Crystal  Space group  System  Theory  Remark  Result
theta-Al2O3  C2/m, #12  V_O-V_Al, charge +2, spin 3/2, on the Al site with 4 O at a mean 1.77 Å and the O site with 3 Al at a mean 1.83 Å, about Cs symmetry, nucleus: O with 3 Al at 1.75 to 1.85 Å, 2.65 Å from the atom with the most spin, mean of 2 alike  DD-PBE0 on HSE06 geometries  the ground state is unsure  isotropic ¹⁷O hyperfine coupling a -2.59 MHz; axial ¹⁷O hyperfine coupling b (A∥ = a + 2b) -1.47 MHz; quadrupole coupling eQVzz/h of ¹⁷O 3.70 MHz; net spin on the atom (in its Voronoi cell) 0.024 electrons
quartz (SiO2)  P3221, #154  C_Si-C_Si, charge +1, spin 1/2, about C1 symmetry, nucleus: O with 1 Si at 1.66 Å, with the most spin  HSE06 hybrid DFT  -  isotropic ¹⁷O hyperfine coupling a -37.7 MHz; axial ¹⁷O hyperfine coupling b (A∥ = a + 2b) -136 MHz; quadrupole coupling eQVzz/h of ¹⁷O -16.0 MHz; field-gradient asymmetry η 0.49; net spin on the atom (in its Voronoi cell) 0.937 electrons; net s spin on the atom (in its PAW sphere) 0.012 electrons
zircon-type HfSiO4  -  V_Hf center, charge +1, spin 1/2, about C1 symmetry, nucleus: O with 1 Si at 1.63 Å and 2 Hf at 2.12 to 2.33 Å, 2.68 Å from the atom with the most spin  PBEsol on HSE06 geometries  the state is in doubt  isotropic ¹⁷O hyperfine coupling a -5.87 MHz; axial ¹⁷O hyperfine coupling b (A∥ = a + 2b) -9.38 MHz; quadrupole coupling eQVzz/h of ¹⁷O 2.59 MHz; net spin on the atom (in its Voronoi cell) 0.057 electrons
m-ZrO2  -  C_i center, charge -1, spin 1/2, about C1 symmetry, nucleus: O with 3 Zr at 2.04 to 2.16 Å, 2.67 Å from the atom with the most spin  DD-PBE0 on HSE06 geometries  this charge is never the stable one  isotropic ¹⁷O hyperfine coupling a -12.1 MHz; axial ¹⁷O hyperfine coupling b (A∥ = a + 2b) -5.19 MHz; quadrupole coupling eQVzz/h of ¹⁷O 0.84 MHz; net spin on the atom (in its Voronoi cell) 0.034 electrons
rocksalt MgO  -  V_Mg center, charge 0, spin 1, about D4h symmetry, nucleus: O with 5 Mg at 2.14 to 2.23 Å, with the most spin, mean of 2 alike  DD-PBE0 on HSE06 geometries  HSE06, which gave the structure, may spread the hole too far  isotropic ¹⁷O hyperfine coupling a -26.5 MHz; axial ¹⁷O hyperfine coupling b (A∥ = a + 2b) -62.5 MHz; quadrupole coupling eQVzz/h of ¹⁷O -15.9 MHz; net spin on the atom (in its Voronoi cell) 0.850 electrons
monoclinic HfO2  P21/c, #14  Cu_i center, charge 0, spin 1/2, about C1 symmetry, nucleus: O with 1 Cu at 1.96 Å and 3 Hf at 2.11 to 2.16 Å, 1.96 Å from the atom with the most spin  DD-PBE0 on HSE06 geometries  this charge is never the stable one  isotropic ¹⁷O hyperfine coupling a -27.5 MHz; axial ¹⁷O hyperfine coupling b (A∥ = a + 2b) -11.2 MHz; quadrupole coupling eQVzz/h of ¹⁷O -1.85 MHz; net spin on the atom (in its Voronoi cell) 0.068 electrons
Ga1 In1 O4 Zn1  P2/m, #10  N_O center, Ga and Zn ordered in rows, charge 0, spin 1/2, on the O site with 2 Ga and 2 Zn at a mean 2.03 Å, about Cs symmetry, nucleus: O with 1 Zn at 2.00 Å and 3 In at 2.15 to 2.16 Å, 2.93 Å from the atom with the most spin  DD-PBE0 on HSE06 geometries  -  isotropic ¹⁷O hyperfine coupling a -8.62 MHz; axial ¹⁷O hyperfine coupling b (A∥ = a + 2b) -4.01 MHz; quadrupole coupling eQVzz/h of ¹⁷O 0.56 MHz; net spin on the atom (in its Voronoi cell) 0.021 electrons
ordered Hf0.5Zr0.5O2  Pc, #7  O_i-O_i, polar orthorhombic phase, Hf and Zr in alternate (001) planes, charge -1, spin 1/2, about C1 symmetry, nucleus: O with 1 O at 1.43 Å, 1 Hf at 2.09 Å and 2 Zr at 2.14 to 2.82 Å, part of the defect, 2.75 Å from the atom with the most spin  DD-PBE0 on HSE06 geometries  this charge is never the stable one  isotropic ¹⁷O hyperfine coupling a 0.72 MHz; axial ¹⁷O hyperfine coupling b (A∥ = a + 2b) -0.26 MHz; quadrupole coupling eQVzz/h of ¹⁷O -18.5 MHz; net spin on the atom (in its Voronoi cell) -0.001 electrons
β-Ga2O3  C2/m  interstitial O next to interstitial O, charge -1, spin 1/2, about Ci symmetry, nucleus: O with 4 Ga at 1.98 to 2.13 Å, 2.34 Å from the atom with the most spin, mean of 2 alike  PBEsol on HSE06 geometries  this charge is never the stable one  isotropic ¹⁷O hyperfine coupling a -15.7 MHz; axial ¹⁷O hyperfine coupling b (A∥ = a + 2b) -8.44 MHz; quadrupole coupling eQVzz/h of ¹⁷O -1.18 MHz; net spin on the atom (in its Voronoi cell) 0.049 electrons